Simulation summary

We ran r²SCAN on AcZnGeH (P3m1, No. 156) and found that its volume is 19.1 Å³/atom. We ran r²SCAN on Y2TiRuSi2 (P-4m2, No. 115) and found that its colour CIELAB (L*) is 73, its colour CIELAB (a*) is 7, its colour CIELAB (b*) is 3 and its colour CIELAB (C*) is 7. When Y4SnGeN2 (P-6m2, No. 187) is calculated with r²SCAN, the interband ε2 (3 eV) is 8.1 and the interband ε2 (5 eV) is 6.1. We ran r²SCAN on Sr2ZnCoO2Se2 (P3m1, No. 156) and found that its mean electron mass is 5.90 m_e. We ran r²SCAN+rVV10 on Sr2PdSb (P2_1/m, No. 11) and found that its mean Bader basin volume (Sr) is 21.9 Å³, its mean Bader basin volume (Pd) is 36.1 Å³ and its mean Bader basin volume (Sb) is 43.5 Å³. We ran r²SCAN+rVV10 on Ca5Sn2Sb6 (Pbam) and found that its electrons per atom (filled shells, Sn 5s) is 1.4, its band centre from the valence band top (filled shells, Sn 5s) is -8.41 eV, its electrons per atom (filled shells, Sn 5p) is 2.6, its electrons per atom (filled shells, Sb 5s) is 1.7, its band centre from the valence band top (filled shells, Sb 5s) is -9.19 eV and its electrons per atom (filled shells, Sb 5p) is 4.2. When La2MgCrO6 (P-1) is calculated with r²SCAN+U, the electrons per atom (filled shells, La 5d) is 1.1, the band centre from the valence band top (filled shells, La 5d) is -3.02 eV, the electrons per atom (filled shells, La 4f) is 0.2, the band centre from the valence band top (filled shells, La 4f) is -2.11 eV, the electrons per atom (filled shells, Cr 3d) is 3.9 and the band centre from the valence band top (filled shells, Cr 3d) is -3.02 eV. We ran r²SCAN on MgNi2-type ThMg2 and found that its interband ε2 (3 eV) is 6.0 and its interband ε2 (5 eV) is 4.1. We ran HSE on NiRh2Se4 (C2/m, No. 12) and found that its computed least direct gap is 0.70 eV. When Mn2CrO5 (P2/c, No. 13) is calculated with r²SCAN+U, the electrons per atom (filled shells, Mn 3d) is 4.8, the band centre from the valence band top (filled shells, Mn 3d) is -4.53 eV, the electrons per atom (filled shells, Cr 3d) is 4.0, the band centre from the valence band top (filled shells, Cr 3d) is -2.80 eV, the electrons per atom (filled shells, O 2p) is 5.0 and the band centre from the valence band top (filled shells, O 2p) is -4.12 eV. We ran r²SCAN on LaCuSi3 (Cmmm, No. 65) and found that its density is 5.15 g/cm³. When Li2InPaBr8 (P2/m) is calculated with r²SCAN+rVV10, the distance to the next valence band is 1.04 eV. When La4BiSb2N2 (C2/m, No. 12) is calculated with r²SCAN+rVV10, the mean Bader basin volume (La) is 23.1 Å³, the mean Bader basin volume (Bi) is 38.3 Å³, the mean Bader basin volume (Sb) is 45.0 Å³ and the mean Bader basin volume (N) is 17.1 Å³. When Fe3Co2 (P4/mmm, No. 123) is calculated with r²SCAN (remark: metallic, and in good metals electrons carry most of the heat), the bulk over shear modulus is 1.84, the longitudinal sound speed is 6.40 km/s, the transverse sound speed is 3.60 km/s, the mean sound speed is 4.00 km/s, the Debye temperature is 528 K and the minimum lattice thermal conductivity is 1.5 W/(m K). We ran r²SCAN on Sr2Cu3AlGe4 (P-4m2, No. 115) and found that its plasma frequency is 4.41 eV, its rms Fermi velocity is 6.84 ×10⁵ m/s, its resistivity times mean free path is 18.7 ×10⁻¹⁶ Ω m², its lowest plasma frequency is 2.36 eV, its highest plasma frequency is 5.14 eV and its resistivity times mean free path along best axis is 14.3 ×10⁻¹⁶ Ω m². We ran r²SCAN on Pd4Cu3Ag (P4/mmm, No. 123) and found that its permittivity at 633 nm (ε1) is -7.7 and its permittivity at 633 nm (ε2) is 18. When TbGa3 (Pm-3m, No. 221) is calculated with r²SCAN, the mean Bader charge (Tb) is 1.32 e and the mean Bader charge (Ga) is -0.44 e. We ran r²SCAN on La2TiCo16 (R3m, No. 160) and found that its site moments (Ti) is -0.61 μB. We ran r²SCAN on LaCoNi2 (R3m, No. 160) and found that its absorption of a small sphere in water (400 to 700 nm) is 16 μm²/μm³ and its absorption of a small sphere in water (700 to 1350 nm) is 4.4 μm²/μm³. When MgAgZn (P-6m2, No. 187) is calculated with r²SCAN, the reflectance (450 nm) is 75 %, the reflectance (550 nm) is 69 %, the reflectance (633 nm) is 69 % and the reflectance (650 nm) is 74 %. We ran r²SCAN on Lu3Au3Sb4 (I-43d, No. 220) and found that its mean Bader charge (Lu) is 1.77 e, its mean Bader charge (Au) is -1.25 e and its mean Bader charge (Sb) is -0.39 e. We ran r²SCAN on Zr2CuAl5 (Pbam, No. 55) and found that its mean Bader basin volume (Zr) is 16.0 Å³, its mean Bader basin volume (Cu) is 17.7 Å³ and its mean Bader basin volume (Al) is 16.6 Å³. We ran r²SCAN+U+rVV10 on Mn3SBr7 (P3, No. 143) and found that its computed least direct gap is 0.44 eV. We ran r²SCAN+U on La2AlCrO6 (C2/m, No. 12) and found that its electrons per atom (filled shells, Cr 3d) is 4.1, its band centre from the valence band top (filled shells, Cr 3d) is -2.31 eV, its electrons per atom (filled shells, O 2p) is 4.9 and its band centre from the valence band top (filled shells, O 2p) is -3.14 eV. When LaAc2ThBi4 (P2/m, No. 10) is calculated with r²SCAN+rVV10, the states at the Fermi level per eV per atom of its element (La 5d) is 0.36, the states at the Fermi level per eV per atom of its element (La 4f) is 0.060, the states at the Fermi level per eV per atom of its element (Ac 6d) is 0.42, the states at the Fermi level per eV per atom of its element (Ac 5f) is 0.053, the states at the Fermi level per eV per atom of its element (Th 6d) is 0.54 and the states at the Fermi level per eV per atom of its element (Th 5f) is 0.22. When Ce4AmN5 (I4/mmm, No. 139) is calculated with r²SCAN, the unscreened plasma energy of free electrons is 2.42 eV, the least unscreened plasma energy over polarisations is 1.70 eV, the lowest plasmon is 12.96 eV, the sunlight absorbed by an opaque piece is 64 %, the daylight through a 10 nm film is 51 % and the width of hyperbolic range is 0.00 eV. We ran r²SCAN on Sc3CrC3 (Cmcm, No. 63) and found that its mean Bader basin volume (Sc) is 10.3 Å³, its mean Bader basin volume (Cr) is 14.3 Å³ and its mean Bader basin volume (C) is 16.1 Å³. We ran r²SCAN on CaMg4Pd5 (P4/mmm, No. 123) and found that its plasma frequency is 5.81 eV, its rms Fermi velocity is 7.57 ×10⁵ m/s, its resistivity times mean free path is 11.8 ×10⁻¹⁶ Ω m², its lowest plasma frequency is 5.05 eV, its highest plasma frequency is 6.15 eV and its resistivity times mean free path along best axis is 10.2 ×10⁻¹⁶ Ω m². When Mn2Sn(PO4)3 (R-3c, No. 167) is calculated with r²SCAN+U, the sizes of spin moments (with spin-orbit coupling, Mn) is 3.78 μB and the net spin moment (with spin-orbit coupling) is 9.00 μB per formula unit. When Ca2Mg2In2N (I41/amd) is calculated with r²SCAN, the nearest neighbours (Mg–N) is 2.11 Å, the nearest neighbours (Ca–N) is 2.44 Å and the nearest neighbours (In–In) is 3.00 Å. We ran r²SCAN on LuNi2Al3 (P6/mmm) and found that its electrons per atom (filled shells, Lu 5d) is 2.2, its band centre from the Fermi level (filled shells, Lu 5d) is -2.80 eV, its electrons per atom (filled shells, Lu 4f) is 14, its band centre from the Fermi level (filled shells, Lu 4f) is -4.88 eV, its electrons per atom (filled shells, Ni 3d) is 8.9 and its band centre from the Fermi level (filled shells, Ni 3d) is -2.31 eV. We ran r²SCAN+U on LiNiAcF6 (P312, No. 149) and found that its energy above hull is 75 meV/atom, its density is 5.43 g/cm³ and its formation energy with spin-orbit coupling is -3.441 eV/atom.